DFT results

Ti<sub>4</sub>TaMo<sub>3</sub>C<sub>6</sub> in P1 by HISS+SOC (remark: doubtful: it includes the strain energy of another functional's geometry) => formation energy referenced to the C2/m phases of Ti<sub>2</sub>Ta<sub>2</sub>C<sub>3</sub> and Ti<sub>2</sub>Mo<sub>2</sub>C<sub>3</sub> -0.283 meV per atom